Relaxed structures from a DFT study of Ga on Al's site near the interface of amorphous Al2O3 on amorphous InGa3Zn2O8

They can include metastable forms and reference structures, such as a clean host or a free molecule. Learned potentials proposed many of the starting structures, and made any amorphous part.

A periodic cell (Al51Ga31In10O158Zn20), relaxed in HSE06:
270
Lattice="11 0 0 0 11 0 0 0 25.3497" pbc="T T T"
Ga 8.39 3.756 0.011
O 9.659 5.089 0.11
O 7.877 9.346 0.214
In 2.49 3.835 0.263
O 0.348 10.021 0.307
Zn 7.283 0.204 0.515
Zn 3.635 0.756 0.674
O 6.073 7.016 0.823
Ga 5.598 5.071 0.862
O 3.776 5.396 1.031
Ga 3.221 7.165 0.966
Ga 9.595 9.127 0.995
O 5.755 3.106 1.103
In 10.984 6.234 1.228
O 1.478 7.815 1.234
O 0.183 1.204 1.688
O 2.965 2.355 1.654
Zn 10.671 3.095 1.69
O 8.687 3.23 1.751
O 3.375 10.239 1.823
Zn 1.546 9.798 1.853
O 6.291 0.396 2.173
O 9.002 10.496 2.217
O 9.896 7.744 2.37
O 0.55 4.628 2.477
Ga 6.066 2.138 2.597
O 4.053 7.702 2.55
O 6.136 5.309 2.736
Ga 5.807 7.196 2.721
Ga 10.308 0.442 3.101
Zn 8.04 4.201 3.249
O 7.25 8.105 3.272
Ga 2.812 2.163 3.438
O 0.46 9.935 3.544
Ga 3.899 10.138 3.549
In 7.276 10.129 3.51
O 4.66 2.601 3.827
Ga 10.934 8.171 3.87
O 7.221 2.514 3.995
Zn 4.819 4.666 3.955
O 1.162 6.865 3.997
Ga 1.275 4.947 4.128
O 2.835 0.533 4.197
Zn 8.5 7.093 4.2
Zn 3.085 7.195 4.236
O 10.061 1.771 4.345
O 5.444 9.995 4.483
O 1.725 3.049 4.571
O 3.139 5.21 4.691
O 8.571 5.307 4.659
O 2.998 9.05 4.911
O 8.562 10.73 5.029
O 5.042 7.28 5.059
Zn 1.611 10.429 5.129
Ga 8.355 1.608 5.199
O 9.853 8.006 5.391
Ga 5.497 2.498 5.534
O 5.876 4.303 5.679
Zn 10.764 2.934 5.798
O 0.542 4.75 5.867
Ga 4.632 8.887 5.924
O 6.693 1.274 6.195
Zn 4.783 5.979 6.389
O 8.834 2.865 6.544
In 2.474 3.874 6.507
In 7.729 4.877 6.561
O 4.061 2.448 6.727
Zn 10.736 6.321 6.662
In 9.134 9.616 6.706
O 0.537 10.259 6.672
O 4.533 10.454 6.996
O 7.101 9.211 7.247
Ga 6.301 10.849 7.316
O 1.345 7.079 7.446
O 0.981 2.466 7.451
O 9.191 5.838 7.608
O 3.653 5.11 7.742
O 6.253 6.115 7.67
Zn 1.464 0.578 7.796
O 4.181 8.081 7.795
Ga 0.873 8.752 7.794
O 8.933 0.237 8.154
Ga 4.465 1.925 8.433
O 10.106 8.723 8.379
In 8.051 2.156 8.466
O 6.127 1.131 8.722
O 7.115 4.007 8.744
Zn 2.882 6.718 8.707
Ga 3.857 9.808 8.666
In 6.154 7.876 8.815
O 3.16 0.762 8.892
Ga 5.375 4.863 8.878
O 2.008 9.608 8.887
Ga 0.372 2.753 9.204
Zn 8.849 5.079 9.323
O 9.637 3.211 9.548
O 0.266 0.905 9.742
O 4.516 3.304 9.652
O 5.429 9.689 9.69
O 1.603 3.957 9.861
Ga 9.478 7.889 9.872
Ga 9.604 10.985 9.877
O 4.849 6.295 9.982
O 7.753 7.357 10.007
Zn 1.96 0.094 10.385
O 10.027 6.247 10.471
Zn 6.273 0.234 10.574
O 8.205 1.032 10.603
O 2.063 6.93 10.609
Ga 3.094 3.342 10.823
O 9.817 9.457 10.955
In 0.736 5.4 11.215
O 2.971 9.793 11.339
O 2.466 1.754 11.538
In 9.17 2.595 11.708
Ga 4.462 6.344 11.784
Zn 7.867 6.324 11.75
Ga 2.202 8.269 11.897
O 3.568 4.654 12.045
O 5.323 0.997 12.094
O 10.972 3.562 12.074
O 8.153 4.429 12.117
O 6.092 6.885 12.438
Zn 3.696 0.104 12.562
O 10.311 1.051 12.807
Ga 1.092 1.513 12.809
Ga 9.87 9.08 12.818
O 3.499 7.45 12.979
O 8.507 7.84 12.974
O 0.635 8.312 12.994
O 0.697 5.634 13.31
Ga 6.202 1.829 13.433
O 1.982 0.033 13.528
O 8.045 2.087 13.627
Ga 6.749 8.226 13.557
O 5.997 3.637 13.701
Al 0.153 4.056 13.841
Zn 4.12 4.107 13.775
Al 7.823 4.077 13.823
O 6.564 10.014 13.807
O 1.372 2.786 14.039
Al 0.729 7.054 14.28
O 9.717 10.01 14.403
Ga 9.451 0.927 14.571
O 9.534 4.029 14.583
O 7.503 5.584 14.799
Al 3.759 7.485 14.83
O 4.215 5.687 15.015
O 5.537 1.335 15.139
O 5.792 7.589 15.106
O 3.401 9.287 15.096
Al 2.03 10.45 15.167
O 2.111 6.803 15.283
O 10.344 7.266 15.31
Al 6.494 10.816 15.344
O 3.318 3.416 15.514
Al 5.886 5.766 15.632
Al 8.791 6.469 15.726
Al 1.494 2.502 15.815
O 8.096 0.343 15.917
O 10.562 1.903 15.851
O 0.841 4.285 15.872
Al 2.549 5.118 15.854
Al 9.966 8.979 15.889
O 2.305 0.944 16.048
O 0.681 9.639 16.044
O 8.301 8.196 16.091
Al 4.818 2.679 16.171
Al 9.862 3.554 16.37
O 5.851 4.104 16.492
O 5.771 9.773 16.539
Al 6.628 8.183 16.741
Al 4.102 9.332 16.747
O 8.166 2.853 16.935
O 9.053 5.168 16.931
O 4.1 7.617 16.995
O 6.751 6.341 17.179
Al 7.386 4.397 17.35
Al 8.055 1.196 17.477
O 4.369 1.909 17.65
O 2.65 5.287 17.596
O 2.922 10.173 17.618
O 1.62 2.565 17.765
Al 1.171 9.602 17.784
Al 2.737 1.003 17.904
Al 2.936 6.959 18.137
O 10.405 3.468 18.197
O 1.481 7.938 18.24
O 10.291 9.11 18.169
O 6.627 0.597 18.326
Al 1.287 4.329 18.345
O 9.463 0.825 18.479
O 6.936 8.496 18.464
O 0.986 0.216 18.584
Al 0.019 1.811 18.555
O 0.218 5.72 18.614
Al 9.564 5.049 18.945
Al 7.34 6.803 18.935
Al 10.839 7.429 18.987
O 7.6 4.716 19.079
O 9.081 6.833 19.088
Al 5.193 1.511 19.185
Al 6.459 10.013 19.368
Al 9.566 10.27 19.362
O 4.79 9.299 19.593
O 3.443 0.899 19.651
O 3.586 6.773 19.742
O 6.001 2.828 20.138
O 2.001 4.243 20.055
O 6.061 6.39 20.086
O 8.053 10.086 20.201
O 0.578 1.919 20.263
Al 1.119 0.161 20.473
Al 6.208 4.63 20.48
O 5.71 0.361 20.568
Al 5.007 7.803 20.602
O 2.201 9.714 20.595
O 9.862 4.692 20.694
O 0.267 7.476 20.703
Al 3.886 10.436 20.653
Al 3.056 5.492 20.798
O 10.55 10.366 20.783
Al 1.418 3.054 21.267
O 4.483 4.606 21.388
Al 6.62 1.62 21.471
Al 1.823 8.144 21.542
O 6.364 8.568 21.547
Al 0.205 5.782 21.558
O 8.316 2.141 21.708
Al 8.837 3.901 21.879
O 1.959 6.292 21.893
O 3.726 8.171 21.888
Al 7.713 9.565 21.867
O 7.277 4.79 21.961
O 2.824 2.421 22.188
O 1.142 0.405 22.265
O 0.631 4.093 22.395
O 3.998 10.888 22.498
Al 4.259 3.347 22.604
Al 10.738 10.222 22.595
O 9.213 9.086 22.707
O 7.108 0.063 22.763
O 5.741 2.401 22.807
O 10.158 6.08 22.94
Al 2.597 0.842 23.032
O 0.917 8.858 23.05
Al 8.733 1.606 23.408
Al 6.728 5.727 23.376
Al 4.291 7.86 23.499
Al 5.469 10.7 23.488
O 9.25 3.405 23.571
O 5.169 6.386 23.557
Al 9.434 7.515 23.551
O 10.096 0.549 23.846
O 7.748 7.083 23.908
Ga 10.924 4.472 24.105
O 5.489 9.058 24.17
O 4.141 3.405 24.36
O 2.175 0.751 24.706
Al 5.787 2.528 24.687
O 6.753 4.513 24.732
O 2.961 8.017 24.659
O 7.643 1.894 24.824
Al 1.119 8.475 24.8
O 5.276 0.765 24.899
O 1.284 5.424 25.041
O 10.341 7.846 25.042
Al 6.762 8.107 24.986
O 0.502 2.834 25.123
Al 0.442 0.946 25.223

A periodic cell (Al51Ga31In10O158Zn20), relaxed in HSE06:
270
Lattice="11 0 0 0 11 0 0 0 25.3497" pbc="T T T"
O 7.86 9.37 0.219
Ga 8.344 3.944 0.268
O 0.28 9.919 0.277
In 2.555 3.894 0.438
Zn 7.457 0.288 0.619
Zn 3.606 0.68 0.675
O 5.616 7.21 0.708
Ga 5.55 5.263 0.946
Ga 9.582 9.102 0.926
Ga 3.446 7.35 0.982
O 3.698 5.48 1.135
O 8.976 5.502 1.12
O 5.816 3.203 1.197
O 1.522 7.748 1.184
In 0.001 6.218 1.264
O 9.001 2.872 1.617
O 3.01 2.297 1.691
Zn 10.947 2.89 1.703
O 0.357 1.001 1.759
O 3.285 10.129 1.752
Zn 1.439 9.707 1.896
O 8.989 10.54 2.143
O 6.287 0.363 2.183
O 9.881 7.805 2.327
O 0.763 4.499 2.351
Ga 6.058 2.106 2.613
O 6.008 5.53 2.781
Zn 8.309 6.406 2.765
O 3.942 7.827 2.753
Ga 10.285 0.386 3.144
O 7.265 8.007 3.099
Zn 8.71 3.649 3.321
Ga 5.626 7.308 3.322
Ga 2.848 2.023 3.473
Ga 3.861 9.887 3.459
In 7.302 10.019 3.455
O 0.38 9.848 3.603
O 4.671 2.556 3.863
Zn 4.794 4.593 3.909
O 0.955 6.745 3.886
O 7.286 2.438 3.951
Ga 10.711 8.092 3.966
Ga 1.279 4.835 4.087
O 2.885 0.364 4.155
O 10.005 1.852 4.285
O 8.7 5.241 4.309
Zn 2.812 7.149 4.291
O 5.436 9.755 4.379
O 1.776 2.969 4.58
O 3.117 5.226 4.665
O 2.971 8.924 5.018
O 8.635 10.676 4.952
O 5.154 7.222 5.149
Zn 1.611 10.341 5.125
Ga 8.309 1.513 5.229
Ga 5.495 2.462 5.567
O 5.915 4.27 5.623
O 10.031 8.023 5.638
O 0.533 4.708 5.823
Zn 10.7 2.924 5.882
Ga 4.63 8.852 5.963
O 6.65 1.16 6.132
In 7.809 4.989 6.216
Zn 4.805 5.872 6.422
O 8.76 2.855 6.51
In 2.447 3.867 6.523
Zn 10.753 6.343 6.597
O 4.058 2.454 6.739
In 9.117 9.574 6.712
O 0.586 10.3 6.706
O 4.55 10.44 6.984
O 7.099 9.176 7.235
Ga 6.315 10.819 7.398
O 0.964 2.485 7.457
O 9.194 5.718 7.475
O 1.332 7.072 7.485
O 3.625 5.096 7.738
O 6.311 6.015 7.66
Zn 1.493 0.608 7.78
O 4.229 8.046 7.777
Ga 0.861 8.761 7.794
O 8.861 0.259 8.102
Ga 4.445 1.927 8.449
In 8.048 2.221 8.501
O 10.117 8.845 8.477
O 6.127 1.175 8.708
Zn 2.874 6.703 8.712
Ga 3.869 9.783 8.655
In 6.18 7.827 8.783
O 3.155 0.736 8.876
O 2.049 9.522 8.919
Ga 5.452 4.837 8.952
O 7.127 3.996 9.067
Ga 0.378 2.749 9.229
Zn 8.785 5.134 9.25
O 9.658 3.225 9.547
O 5.489 9.712 9.618
O 0.267 0.879 9.703
O 4.487 3.305 9.653
Ga 9.599 10.958 9.81
O 1.607 3.962 9.863
Ga 9.501 7.918 9.93
O 4.864 6.301 9.971
O 7.784 7.317 9.975
Zn 1.947 0.052 10.368
O 10.068 6.244 10.379
Zn 6.297 0.255 10.573
O 8.223 1.03 10.577
O 2.112 6.912 10.648
Ga 3.085 3.353 10.838
O 9.791 9.486 10.995
In 0.729 5.406 11.212
O 2.994 9.799 11.347
O 2.451 1.75 11.516
In 9.166 2.612 11.695
Zn 7.842 6.321 11.752
Ga 4.44 6.368 11.773
Ga 2.205 8.283 11.911
O 5.332 1.022 12.082
O 10.987 3.558 12.077
O 8.194 4.459 12.146
O 3.576 4.664 12.051
O 6.08 6.92 12.418
Zn 3.694 0.144 12.548
O 10.307 1.069 12.82
Ga 1.086 1.537 12.803
Ga 9.862 9.11 12.853
O 3.504 7.471 12.991
O 8.504 7.854 12.969
O 0.633 8.332 12.998
O 0.669 5.656 13.309
Ga 6.205 1.856 13.427
O 1.986 0.06 13.522
O 8.047 2.106 13.623
Ga 6.747 8.247 13.552
O 6.01 3.664 13.697
Al 0.158 4.07 13.846
Zn 4.137 4.136 13.784
Al 7.837 4.095 13.837
O 6.574 10.039 13.8
O 1.381 2.801 14.042
Al 0.723 7.075 14.288
O 9.725 10.031 14.44
Ga 9.459 0.949 14.581
O 9.544 4.03 14.597
O 7.515 5.611 14.801
Al 3.764 7.511 14.835
O 4.222 5.714 15.022
O 5.537 1.362 15.134
O 5.793 7.618 15.104
O 3.413 9.314 15.101
Al 2.048 10.483 15.159
O 2.115 6.825 15.28
O 10.351 7.295 15.335
Al 6.5 10.844 15.335
O 3.33 3.441 15.52
Al 5.896 5.797 15.631
Al 8.79 6.506 15.739
Al 1.517 2.526 15.818
O 8.092 0.382 15.917
O 10.575 1.917 15.875
O 0.857 4.307 15.874
Al 2.56 5.144 15.857
Al 9.983 9.008 15.943
O 2.339 0.97 16.05
O 0.713 9.665 16.039
O 8.302 8.229 16.098
Al 4.83 2.704 16.18
Al 9.865 3.572 16.376
O 5.862 4.134 16.486
O 5.78 9.804 16.535
Al 6.634 8.217 16.749
Al 4.114 9.363 16.75
O 9.055 5.193 16.934
O 8.169 2.884 16.954
O 4.099 7.648 17.008
O 6.75 6.378 17.176
Al 7.383 4.429 17.359
Al 8.052 1.224 17.481
O 2.653 5.316 17.599
O 2.954 10.211 17.639
O 4.401 1.959 17.677
O 1.637 2.586 17.761
Al 1.204 9.639 17.77
Al 2.771 1.042 17.915
Al 2.933 6.985 18.144
O 10.278 9.143 18.112
O 10.425 3.496 18.187
O 1.482 7.978 18.244
O 6.631 0.628 18.336
Al 1.279 4.356 18.328
O 9.463 0.844 18.475
Al 0.024 1.825 18.518
O 6.923 8.532 18.477
O 0.989 0.232 18.573
O 0.22 5.758 18.594
Al 9.556 5.09 18.917
Al 7.331 6.832 18.939
Al 10.834 7.463 18.956
O 7.596 4.784 19.078
O 9.08 6.886 19.054
Al 5.234 1.568 19.226
Al 9.554 10.283 19.344
Al 6.459 10.059 19.391
O 4.791 9.352 19.62
O 3.462 0.96 19.671
O 3.551 6.803 19.765
O 1.996 4.257 20.046
O 6.043 6.426 20.093
O 0.576 1.917 20.23
O 6.071 2.882 20.18
O 8.056 10.118 20.214
Al 1.091 0.171 20.464
Al 6.232 4.678 20.53
O 5.755 0.439 20.601
O 9.847 4.768 20.647
Al 4.997 7.839 20.615
O 2.196 9.759 20.594
O 0.248 7.524 20.686
Al 3.884 10.492 20.661
Al 3.034 5.509 20.814
O 10.537 10.357 20.771
Al 1.428 3.039 21.212
O 4.453 4.607 21.395
Al 6.685 1.721 21.548
Al 0.12 5.848 21.513
Al 1.811 8.174 21.528
O 6.356 8.604 21.554
O 8.362 2.385 21.939
O 1.876 6.268 21.904
O 3.681 8.199 21.872
Al 7.685 9.626 21.886
O 7.274 4.9 22.033
Al 8.947 4.235 22.084
O 1.096 0.436 22.262
O 2.77 2.474 22.268
O 0.478 4.011 22.302
O 3.99 10.946 22.48
Al 10.711 10.225 22.59
Al 4.232 3.396 22.665
O 9.181 9.105 22.729
O 7.11 0.146 22.764
O 9.875 6.005 22.811
O 5.716 2.465 22.86
Al 2.566 0.837 23.037
O 0.897 8.859 23.034
Al 6.658 5.795 23.435
O 5.086 6.412 23.438
Al 9.338 7.5 23.538
Al 4.289 7.928 23.472
Al 5.459 10.822 23.498
Al 8.748 1.735 23.556
O 10.08 0.59 23.905
O 9.294 3.615 23.916
O 7.665 7.139 24.013
Ga 0.133 4.049 24.058
O 5.465 9.158 24.118
O 4.122 3.488 24.429
O 2.965 8.044 24.632
O 2.168 0.566 24.694
Al 5.769 2.591 24.765
O 6.719 4.627 24.834
Al 1.131 8.416 24.777
O 5.203 0.851 24.915
O 7.581 1.947 24.879
O 1.062 5.253 25.037
O 10.347 7.729 24.984
Al 6.651 8.205 25.038
O 0.653 2.641 25.143
Al 0.472 0.775 25.248

A periodic cell (Al51Ga31In10O158Zn20, charge -1, net moment 1 μB), relaxed in HSE06:
270
Lattice="11 0 0 0 11 0 0 0 25.3497" pbc="T T T"
Ga 8.392 3.767 0.01
O 9.657 5.104 0.101
O 7.891 9.346 0.201
In 2.488 3.849 0.272
O 0.351 10.021 0.286
Zn 7.377 0.224 0.556
Zn 3.634 0.766 0.674
O 6.061 7.029 0.846
Ga 5.602 5.093 0.875
O 3.776 5.412 1.034
Ga 3.232 7.186 0.968
Ga 9.605 9.127 0.983
O 5.751 3.119 1.103
In 10.99 6.237 1.229
O 1.482 7.821 1.224
O 0.195 1.194 1.686
O 2.966 2.364 1.651
Zn 10.673 3.084 1.7
O 8.695 3.234 1.742
Zn 1.531 9.813 1.848
O 3.366 10.232 1.792
O 6.29 0.397 2.156
O 8.995 10.531 2.17
O 9.904 7.761 2.352
O 0.574 4.619 2.453
Ga 6.053 2.135 2.591
O 4.049 7.733 2.552
O 6.133 5.313 2.745
Ga 5.793 7.201 2.788
Ga 10.3 0.446 3.104
Zn 8.034 4.205 3.242
O 7.271 8.114 3.251
Ga 2.807 2.154 3.436
O 0.452 9.94 3.541
Ga 3.896 10.108 3.516
In 7.279 10.137 3.502
O 4.653 2.591 3.825
Ga 10.929 8.172 3.863
O 7.22 2.519 3.972
Zn 4.812 4.648 3.953
O 1.153 6.859 3.959
Ga 1.276 4.941 4.115
O 2.834 0.512 4.164
Zn 8.488 7.104 4.226
Zn 3.07 7.188 4.222
O 10.057 1.806 4.314
O 5.441 9.982 4.456
O 1.728 3.049 4.566
O 8.57 5.312 4.65
O 3.136 5.221 4.681
O 3.007 9.032 4.899
O 5.081 7.268 5
O 8.598 10.741 4.988
Zn 1.626 10.42 5.129
Ga 8.355 1.618 5.176
O 9.86 8.005 5.389
Ga 5.483 2.491 5.538
O 5.873 4.294 5.671
Zn 10.755 2.944 5.795
O 0.536 4.762 5.847
Ga 4.651 8.879 5.9
O 6.692 1.258 6.163
Zn 4.8 5.983 6.361
O 8.824 2.873 6.526
In 2.465 3.885 6.514
In 7.735 4.875 6.552
O 4.045 2.441 6.725
Zn 10.739 6.33 6.657
In 9.14 9.624 6.694
O 0.57 10.262 6.686
O 4.531 10.459 6.972
O 7.097 9.207 7.212
Ga 6.301 10.849 7.304
O 0.966 2.492 7.444
O 1.345 7.078 7.458
O 9.193 5.848 7.604
O 6.264 6.119 7.647
O 3.671 5.119 7.727
O 4.206 8.073 7.736
Zn 1.469 0.616 7.771
Ga 0.882 8.758 7.813
O 8.924 0.24 8.135
Ga 4.452 1.92 8.432
In 8.043 2.157 8.447
O 10.111 8.749 8.394
Ga 3.861 9.798 8.634
O 6.119 1.125 8.71
O 7.11 4.012 8.745
Zn 2.904 6.732 8.688
In 6.173 7.876 8.792
O 3.144 0.75 8.884
Ga 5.375 4.864 8.86
O 2.042 9.54 8.939
Ga 0.362 2.756 9.209
Zn 8.849 5.081 9.314
O 9.62 3.207 9.54
O 4.516 3.301 9.65
O 0.266 0.902 9.738
O 5.42 9.674 9.675
O 1.615 3.962 9.844
Ga 9.483 7.889 9.874
Ga 9.604 10.965 9.854
O 4.85 6.306 9.961
O 7.757 7.35 10.008
Zn 1.948 0.074 10.377
O 10.035 6.246 10.471
Zn 6.268 0.218 10.564
O 8.196 0.999 10.603
O 2.114 6.938 10.63
Ga 3.098 3.346 10.819
O 9.824 9.45 10.969
In 0.764 5.421 11.173
O 2.962 9.819 11.386
O 2.467 1.77 11.566
In 9.137 2.571 11.678
Zn 7.86 6.315 11.745
Ga 4.444 6.361 11.761
Ga 2.207 8.284 11.916
O 10.965 3.542 11.99
O 3.563 4.665 12.043
O 5.328 1.004 12.091
O 8.176 4.427 12.143
O 6.082 6.881 12.432
Zn 3.683 0.15 12.569
O 10.31 1.093 12.845
Ga 1.095 1.546 12.836
Ga 9.865 9.065 12.819
O 3.501 7.45 12.995
O 8.503 7.823 12.99
O 0.64 8.306 13.015
O 0.655 5.622 13.294
Ga 6.199 1.833 13.432
Ga 6.742 8.22 13.549
O 1.973 0.075 13.56
O 8.04 2.095 13.65
O 5.996 3.64 13.71
Al 0.065 4.042 13.699
Zn 4.124 4.126 13.77
Al 7.823 4.065 13.839
O 6.568 10.008 13.809
O 1.296 2.851 14.085
Al 0.724 7.032 14.28
O 9.717 10.007 14.401
Ga 9.454 0.93 14.585
O 9.554 4.031 14.603
O 7.51 5.572 14.812
Al 3.755 7.476 14.837
O 4.224 5.684 15.032
O 5.537 1.332 15.141
O 5.798 7.585 15.108
O 3.382 9.28 15.103
Al 2.019 10.456 15.183
O 2.106 6.765 15.279
O 10.345 7.256 15.319
Al 6.498 10.816 15.341
O 3.316 3.41 15.507
Al 5.893 5.761 15.639
Al 8.791 6.464 15.739
O 8.099 0.335 15.925
O 10.559 1.894 15.885
Al 1.463 2.5 15.855
Al 2.575 5.104 15.888
Al 9.965 8.974 15.879
O 2.298 0.95 16.06
O 0.877 4.266 16.129
O 8.305 8.193 16.1
O 0.671 9.641 16.059
Al 4.816 2.674 16.171
Al 9.881 3.553 16.397
O 5.851 4.098 16.5
O 5.768 9.774 16.535
Al 6.626 8.183 16.741
Al 4.099 9.338 16.744
O 8.166 2.845 16.937
O 9.051 5.16 16.941
O 4.105 7.625 16.994
O 6.753 6.34 17.183
Al 7.387 4.384 17.356
Al 8.061 1.189 17.485
O 2.713 5.295 17.625
O 2.918 10.172 17.62
O 4.37 1.903 17.652
O 1.618 2.522 17.816
Al 1.166 9.595 17.799
Al 2.734 0.998 17.921
Al 2.953 6.968 18.148
O 10.381 3.449 18.231
Al 1.264 4.336 18.241
O 1.488 7.932 18.241
O 10.294 9.097 18.19
O 6.628 0.591 18.329
O 9.461 0.812 18.494
O 6.935 8.496 18.464
O 0.977 0.195 18.612
Al 0.018 1.804 18.587
O 0.206 5.722 18.588
Al 7.338 6.802 18.937
Al 9.565 5.042 18.952
Al 10.839 7.421 18.985
O 7.594 4.71 19.084
O 9.076 6.827 19.099
Al 5.195 1.504 19.188
Al 6.461 10.011 19.374
Al 9.568 10.259 19.377
O 4.794 9.296 19.601
O 3.453 0.889 19.658
O 3.587 6.79 19.759
O 1.97 4.255 20.026
O 6 2.823 20.139
O 6.058 6.389 20.086
O 8.052 10.076 20.211
O 0.566 1.899 20.295
Al 1.113 0.146 20.493
Al 6.202 4.627 20.479
O 5.716 0.358 20.572
Al 5.008 7.8 20.613
O 2.204 9.706 20.598
O 9.861 4.692 20.698
O 0.275 7.464 20.698
Al 3.888 10.428 20.665
Al 3.041 5.481 20.774
O 10.545 10.353 20.802
Al 1.417 3.067 21.247
O 4.472 4.601 21.371
Al 6.615 1.621 21.478
Al 1.828 8.135 21.544
Al 0.21 5.776 21.558
O 6.368 8.557 21.556
O 8.311 2.145 21.709
Al 8.833 3.906 21.881
O 1.967 6.286 21.892
O 3.729 8.184 21.895
Al 7.71 9.563 21.88
O 7.271 4.794 21.962
O 2.819 2.423 22.176
O 1.148 0.38 22.282
O 0.635 4.094 22.394
O 4.004 10.893 22.504
Al 4.251 3.353 22.602
Al 10.737 10.211 22.611
O 9.208 9.081 22.718
O 7.105 0.066 22.767
O 5.738 2.414 22.807
O 10.151 6.078 22.931
Al 2.601 0.85 23.033
O 0.916 8.842 23.047
Al 8.73 1.611 23.409
Al 6.725 5.73 23.38
O 5.164 6.385 23.549
Al 4.298 7.865 23.501
Al 5.47 10.708 23.51
O 9.247 3.408 23.57
Al 9.429 7.507 23.557
O 10.091 0.552 23.845
O 7.743 7.082 23.921
Ga 10.925 4.472 24.105
O 5.495 9.06 24.177
O 4.132 3.417 24.355
O 2.174 0.769 24.705
Al 5.777 2.536 24.692
O 6.752 4.521 24.736
O 2.967 8.022 24.655
O 7.643 1.897 24.826
Al 1.125 8.469 24.797
O 5.257 0.786 24.895
O 1.284 5.43 25.03
O 10.348 7.841 25.035
Al 6.761 8.11 25.007
O 0.493 2.838 25.122
Al 0.444 0.953 25.22
